First-principles data

We ran MS2 on As2O2Se in I4/mmm, no. 139 and found that its electronic DOS in a window of about ±0.2 eV centered on the Fermi energy is 0.054 states/eV per atom.
We ran GGA-PBEsol on IrGe2 in Fm-3m and found that its electronic DOS in a window of about ±0.2 eV centered on the Fermi energy is 0.407 states/eV per atom, its Voigt–Reuss–Hill shear modulus is 25.62 GPa, its Young's modulus E in the Hill approximation is 72.90 GPa, its C11 is 186.9 GPa, its C12 is 142.3 GPa and its C44 is 28.14 GPa.
When SnGe3 in R-3m, no. 166 (uniaxial [11-20] strain of +1%) is calculated with r2SCAN+SOC, the electronic DOS in a window of about ±0.2 eV centered on the Fermi energy is 0.031 states/eV per atom.
We ran HISS on FeS in P4/nmm (-2% uniaxial strain along [100]) and found that its electronic DOS in a window of about ±0.2 eV centered on the Fermi energy is 0.302 states/eV per atom and its average Fermi velocity is 4.826 10⁵ m/s.
When ScLa2Zn3 in P4/mmm, no. 123 is calculated with LDA, the electronic DOS in a window of about ±0.2 eV centered on the Fermi energy is 0.894 states/eV per atom.
When TiTa3Si2 in Fmm2, no. 42 (+1.5% equibiaxial strain in (001), other strain components zero) is calculated with MS-PBEl, the electronic DOS in a window of about ±0.2 eV centered on the Fermi energy is 0.606 states/eV per atom.
We ran LDA on TaGe2 in Fddd, no. 70 and found that its electronic DOS in a window of about ±0.2 eV centered on the Fermi energy is 0.388 states/eV per atom.
When ZrNi6Al in P4/mmm, no. 123 (pressurized to 4 GPa) is calculated with WC, the electronic DOS in a window of about ±0.2 eV centered on the Fermi energy is 0.733 states/eV per atom.
When AuPt2Zn in I-4m2, no. 119 is calculated with HSE, the electronic DOS in a window of about ±0.2 eV centered on the Fermi energy is 0.373 states/eV per atom and the average Fermi velocity is 6.793 10⁵ m/s.
When Heusler ScCu2In in Fm-3m, no. 225 is calculated with GGA-PBEsol, the electronic DOS in a window of about ±0.2 eV centered on the Fermi energy is 0.367 states/eV per atom and the average Fermi velocity is 5.944 10⁵ m/s.
We ran r²SCAN on W3Ru in Immm and found that its electronic DOS in a window of about ±0.2 eV centered on the Fermi energy is 0.759 states/eV per atom and its average Fermi velocity is 4.520 10⁵ m/s.
When RhSn2 in I4/mcm is calculated with LDA, the electronic DOS in a window of about ±0.2 eV centered on the Fermi energy is 0.387 states/eV per atom.
When Cu2ZrAs2 in P-3m1 is calculated with SOGGA11, the electronic DOS in a window of about ±0.2 eV centered on the Fermi energy is 0.160 states/eV per atom.
We ran optB88-vdW on Ca2YCu3 in P4/mmm, no. 123 (lattice fixed to that of Ca2YZn3) and found that its electronic DOS in a window of about ±0.2 eV centered on the Fermi energy is 0.796 states/eV per atom.
When Mo3C2 in C2/m is calculated with optB86b-vdW, the electronic DOS in a window of about ±0.2 eV centered on the Fermi energy is 0.557 states/eV per atom.
When LaNi2Si in Pmmn is calculated with r²SCAN, the electronic DOS in a window of about ±0.2 eV centered on the Fermi energy is 0.856 states/eV per atom.